Simulation summary

## the aqueous cleavage of the Zn-O bond of Zn(OH)(H2O)2-OZn(OH)(H2O)2 (a cluster model of an oxide of In, Ga, Zn or Sn, such as IGZO or ITO) by F⁻, 3 further explicit waters, etchant at 1 mol/L, a path on which the metal first binds the new group
r2SCAN-D4/SMD//B3LYP-D4 results
remark: this method missed its lab check; includes the metal's uptake of water; the metal may hold too few waters; forms with a further bridge, which can be much lower, were left out
Gibbs energy of the reactant complex relative to the separated reactants (25 °C): -13.1 kJ/mol
Gibbs energy of the first transition state relative to the separated reactants (Zn-F forms, 25 °C): 9.1 kJ/mol
Gibbs energy of the intermediate relative to the separated reactants (with the bond whole and a new group other than water on the metal, 25 °C): -14.0 kJ/mol
Gibbs energy of the second transition state relative to the separated reactants (Zn-O breaks, 25 °C): 15.5 kJ/mol
Gibbs energy of the product complex relative to the separated reactants (25 °C): -2.2 kJ/mol

## reaction in which peracetic acid oxidizes the Ge–Si bond of the SiGe model cluster GeH(SiH3)2–SiH3 in water, concerted oxidation with 3 additional explicit waters, etchant concentration 1 mol L⁻¹
ωB97M-V/SMD//B3LYP-D4 results
remark: this method missed its lab check
Gibbs energy of the reactant complex relative to the separated reactants (25 °C): 21.4 kJ/mol
Gibbs energy of the transition state relative to the separated reactants (Ge-O forms, Si-O forms, Ge-Si breaks, O-O breaks and H transfer, 25 °C): 112.0 kJ/mol
Gibbs energy of the product complex relative to the separated reactants (25 °C): -393.4 kJ/mol

## aqueous oxidation of the Si-H bond of Si(OSiH3)3-H (a cluster model of silicon's native oxide) by HO2⁻, explicit solvation by 3 extra waters, 1 molar etchant, oxidation in more than one elementary step
DLPNO-CCSD(T)/CBS//B3LYP-D4 plus ωB97M-V/SMD solvation results
remark: this method missed its lab check
Gibbs energy of the reactant complex relative to the separated reactants (25 °C): 29.9 kJ/mol
Gibbs energy of the first transition state relative to the separated reactants (Si-O forms, 25 °C): 35.2 kJ/mol
Gibbs energy of the intermediate relative to the separated reactants (adduct, 25 °C): 4.7 kJ/mol
Gibbs energy of the second transition state relative to the separated reactants (H-O forms, Si-H breaks, O-O breaks and H transfer, 25 °C): 53.5 kJ/mol
Gibbs energy of the product complex relative to the separated reactants (25 °C): -468.9 kJ/mol

## cleavage of the Ti–O bond by NH3 in water for the Ti(OH)3-OTi(OH)3 cluster model of TiO2, explicit solvation by 3 further H2O, 1 mol dm⁻³ etchant, mechanism in which the metal first coordinates the new ligand
PBE0-D3(BJ)/SMD//B3LYP-D4 results
remark: this method missed its lab check; includes the metal's uptake of water; the metal may hold too few waters; forms with a further bridge, which can be much lower, were left out
Gibbs energy of the reactant complex relative to the separated reactants (25 °C): -19.7 kJ/mol
Gibbs energy of the first transition state relative to the separated reactants (Ti-N forms, 25 °C): 27.9 kJ/mol
Gibbs energy of the first intermediate relative to the separated reactants (with the bond whole and a new group other than water on the metal, 25 °C): 1.7 kJ/mol
Gibbs energy of the second transition state relative to the separated reactants (H transfer, 25 °C): 36.0 kJ/mol
Gibbs energy of the second intermediate relative to the separated reactants (with the bond whole and a new group other than water on the metal, 25 °C): 23.1 kJ/mol
Gibbs energy of the third transition state relative to the separated reactants (Ti-O breaks, 25 °C): 48.1 kJ/mol

## cleavage of the Hf–O bond by HF in water for the Hf(OH)3-OHf(OH)3 cluster model of HfO2, explicit solvation by 3 further H2O, 1 mol dm⁻³ etchant, mechanism in which the metal first coordinates the new ligand
LC-ωPBE-D3(BJ)/SMD//B3LYP-D4 results
remark: this method missed its lab check; includes the metal's uptake of water; the metal may hold too few waters; forms with a further bridge, which can be much lower, were left out
Gibbs energy of the reactant complex relative to the separated reactants (25 °C): -87.3 kJ/mol
Gibbs energy of the first transition state relative to the separated reactants (Hf-F forms, 25 °C): -68.9 kJ/mol
Gibbs energy of the intermediate relative to the separated reactants (with the bond whole and a new group other than water on the metal, 25 °C): -150.4 kJ/mol
Gibbs energy of the second transition state relative to the separated reactants (Hf-O breaks and H transfer, 25 °C): -93.3 kJ/mol
Gibbs energy of the product complex relative to the separated reactants (25 °C): -109.1 kJ/mol

## Si-O bond breaking by HF in the water-solvated Si(OSiH3)(CH3)2-OSiH3 cluster model of a low-permittivity organosilicate, 3 added explicit waters, c(etchant) = 1 mol/L, along the associative path
PBE0-D3(BJ)/SMD//B3LYP-D4 results
remark: this method missed its lab check
Gibbs energy of the reactant complex relative to the separated reactants (25 °C): 26.8 kJ/mol
Gibbs energy of the first transition state relative to the separated reactants (Si-F forms and 2 H transfers, 25 °C): 89.5 kJ/mol
Gibbs energy of the intermediate relative to the separated reactants (adduct, 25 °C): 85.0 kJ/mol
Gibbs energy of the second transition state relative to the separated reactants (Si-O breaks and 2 H transfers, 25 °C): 90.3 kJ/mol
Gibbs energy of the product complex relative to the separated reactants (25 °C): 22.9 kJ/mol

## Si–O bond cleavage in the hafnium silicate cluster model Si(OH)3–OHf(OH)3 by F⁻ in aqueous solution, 3 added explicit waters, c(etchant) = 1 mol/L, along the associative path
ωB97M-V/C-PCM//B3LYP-D4 results
remark: this method missed its lab check; includes the metal's uptake of water; the metal may hold too few waters; forms with a further bridge, which can be much lower, were left out
Gibbs energy of the reactant complex relative to the separated reactants (25 °C): -80.4 kJ/mol
Gibbs energy of the first transition state relative to the separated reactants (Si-F forms, 25 °C): -8.1 kJ/mol
Gibbs energy of the intermediate relative to the separated reactants (adduct, 25 °C): -50.8 kJ/mol
Gibbs energy of the second transition state relative to the separated reactants (Si-O breaks, 25 °C): -30.4 kJ/mol
Gibbs energy of the product complex relative to the separated reactants (25 °C): -56.4 kJ/mol

## aqueous cleavage of the Si-Si bond of SiH3-SiH3 (a cluster model of silicon) by water, extra explicit H2O: 3, medium: pure water, mechanism: direct with no adduct
ωB97M-V/SMD//B3LYP-D4 results
remark: this method missed its lab check
Gibbs energy of the reactant complex relative to the separated reactants (25 °C): 18.4 kJ/mol
Gibbs energy of the first transition state relative to the separated reactants (Si-O forms, Si-Si breaks and 2 H transfers, 25 °C): 132.0 kJ/mol
Gibbs energy of the intermediate relative to the separated reactants (with the bond broken and a new group on the center, 25 °C): 108.0 kJ/mol
Gibbs energy of the product complex relative to the separated reactants (25 °C): -57.1 kJ/mol